Computed values

## amorphous InGaZnO4, Ga atom (bonded to 4 O; 3.80 Å from the defect) at interstitial H (charge +1; as a hydroxyl; nearest metals Zn at 2.3 Å, Zn at 2.4 Å, Zn at 2.5 Å, In at 2.5 Å and In at 2.7 Å)
LAK on r²SCAN geometries results
remark: such values missed their lab check; a learned potential made the glass
nuclear quadrupole coupling constant C_Q of ⁷¹Ga: 18.1 MHz

## amorphous Ga2O3, Ga atom (bonded to 4 O; 2.59 Å from the defect) at an O vacancy (charge 0; the missing O was bonded to 3 Ga; nearest metals Ga at 1.1 Å, Ga at 1.7 Å, Ga at 2.6 Å, Ga at 3.1 Å and Ga at 3.5 Å)
r2SCAN meta-GGA results
remark: such values missed their lab check; a learned potential made the glass
nuclear quadrupole coupling constant C_Q of ⁷¹Ga: 30.6 MHz
EFG asymmetry parameter η: 0.64

## amorphous In-Ga-O with In:Ga = 1:5, Ga atom (bonded to 5 O at 1.82 to 2.13 Å), defect-free, quenched sample 1
r2SCAN meta-GGA results
remark: such values missed their lab check; a learned potential made the glass
nuclear quadrupole coupling constant C_Q of ⁷¹Ga: 13.4 MHz
EFG asymmetry parameter η: 0.81